First-principles data

rev-vdW-DF2 run on paraelectric LiNbO3 in No. 167, at a pressure of 5 GPa finished: calculated smallest direct gap = 2.664 eV; vs observed: LiNbO3 (R3c) at ambient pressure: smallest direct gap 3.9 eV (single crystal, 298 K, direct transition)